Calculated properties

Task: estimate the r2SCAN meta-GGA result for cubic BN (F-43m) with a 6.25% Se fraction on the N sublattice (5.3×10²¹ cm⁻³) (non-SOC calculation, ordered array of neutral impurities, host at its undoped r2SCAN lattice constants) (remark: not checked against measurements).
Answer: number of free electrons per dopant atom 1

Task: estimate the TASK result for an N vacancy near the interface of SiO2 on Si3N4 (model 2) (a-Si₃N₄ side, 6.3 Å from interface 2, site with 3 Si nearest neighbors) (remark: one site in one model; a metastable level in HSE06; the glass itself may hold the carrier; the defect moves or rebonds away from this site; not converged with the cell's size; the same calculation in HSE06 missed its lab check).
Answer: ε(-2/-3) − E_VBM, a-Si₃N₄ 3.81 eV